Computed values

the gas-phase dissociation SiCl(NCO) → SiCl + NCO / r²SCAN-D4//ωB97X-D3(BJ) (remark: not checked against measurements) / bond dissociation energy at 0 K: 4.62 eV
gas-phase dissociative ionization e⁻ + In(C5Me5) → In⁺ + C5Me5 + 2 e⁻ / ωB97M-V//ωB97X-D3(BJ) (remark: not checked against measurements) / thermochemical threshold energy at 0 K: 8.59 eV
cleavage of a bond to H in SiH3N(C(CH3)(NCH3))(CH3)* forming SiH2N(C(CH3)(NCH3))(CH3)* and H* on NiSi(111) terminated by a mixed Ni/Si layer / rev-vdW-DF2 (remark: the barrier may be too low, as DFT didn't follow the whole path; it probably has a faster way to split) / Si-H distance in the transition state (breaking bond): 2.15 Å / magnitude of the transition state's imaginary frequency (rigid slab): 484 cm-1 / net Bader charge on the adsorbate in the transition state: -1.42 e / zero-point correction to the forward barrier: -0.07 eV
O_i in a-Ga-Zn-O (Ga:Zn = 5:1), at a site where it rests at charge 0 as a peroxide ion, with O bonded to Ga at 1.84 Å, and O bonded to Ga at 1.87 Å, Ga at 1.93 Å / r2SCAN meta-GGA (remark: a learned potential made the glass; not checked against measurements, and a related check on crystals missed; the RPA puts such levels lower in energy; one site in one model) / transition level below conduction band (0/-2): 1.42 eV
a-GaZnO (Ga:Zn = 2:1), Ga atom (neighbours O at 1.84, 1.85 and 1.88 Å; nearest metal Ga at 2.88 Å; 1.62 Å from the defect) with the most spin in its sphere at an O vacancy (charge +1; the missing O was bonded to 2 Ga and 1 Zn; nearest metals Ga at 1.6 Å, Zn at 2.0 Å, Ga at 2.5 Å, Zn at 2.9 Å and Ga at 3.1 Å) / r2SCAN meta-GGA (remark: a learned potential made the glass; this form is never the stable one in HSE06) / net s spin on the atom (in its PAW sphere): 0.128 electrons / net p spin on the atom (in its PAW sphere): 0.126 electrons / net d spin on the atom (in its PAW sphere): 0.005 electrons
HfI4 on an isolated monolayer of MoS2, adsorbed without dissociation, 0.72/nm² / RPBE-D3//r²SCAN+rVV10 (remark: not checked against measurements) / adsorption energy (negative if bound): -0.69 eV
clean Mo(110) surface, reaction MoCl5 → MoCl5* (between the inhibitors) at a full inhibitor layer of butanethiol (bound by BuSH → C4H9S* + ½ H2; 5.9 per nm²), surface cell area 1.54 nm², p = 10 Pa / transition-state theory on r²SCAN+rVV10 (remark: not checked against measurements; each molecule is taken to wait as the bound ion; from a constrained structure, not a true saddle; the adsorbed precursor is ionized, so this holds only at about one per cell; the inhibitors move aside, over an unknown barrier; the top may be a constrained point on the way into the layer; with estimated vibrations) / log10 of the net rate per site in s⁻¹, ignoring competing reactions (250 °C): -13.3 / log10 of the net rate per site in s⁻¹, ignoring competing reactions (400 °C): -8.5 / log10 of the net rate per site in s⁻¹, ignoring competing reactions (550 °C): -6.9
CH2/α-Al2O3(0001) adsorption system, fluorinated surface with 15.3 bridging fluorine atoms/nm², adsorbed without dissociation, 0.73/nm² / rev-vdW-DF2//r²SCAN+rVV10 (remark: not checked against measurements; at best metastable, as a reacted form is lower in r2SCAN+rVV10; a bond of the surface opens) / adsorption energy (negative if bound): -0.43 eV
Al_i in CDO (SiCOH), CH3/Si = 2/3, charge state +1, averaged over cells / r²SCAN+rVV10 on r²SCAN geometries (remark: not checked against measurements; the glass is a bond-switching model; charge or spin leaves the guest in some cells; a lower path may be missing) / barrier to migrate 10 Å from its lowest site: 3.43 eV
AlCl3 adsorbed on bare Si(100), with buckled dimers (p(2×2)), coverage 0.85 per nm², intact / ωB97M-V//r²SCAN+rVV10 (remark: the same calculation in r2SCAN+rVV10 missed its lab check) / adsorption energy (against half a free Al2Cl6 molecule): -1.69 eV
a-InGaZnO4, O atom (bonded to 2 In and 1 Ga; 3.59 Å from the defect) at an O vacancy (charge +2; the missing O was bonded to 2 In and 2 Zn; nearest metals Zn at 2.2 Å, In at 2.3 Å, In at 2.4 Å, Zn at 2.5 Å and Zn at 3.4 Å) / LAK on r²SCAN geometries (remark: such values missed their lab check; a learned potential made the glass) / quadrupole coupling C_Q of ¹⁷O: 4.06 MHz
amorphous InGaZnO_x (In/Ga/Zn molar ratio 1/1/4), O atom (bonded to 2 In, 1 Ga and 1 Zn at 1.82 to 2.57 Å), sample 4, generated by quenching, no defect introduced / HSE06 on r²SCAN geometries (remark: such values missed their lab check; a learned potential made the glass) / quadrupole coupling C_Q of ¹⁷O: 3.76 MHz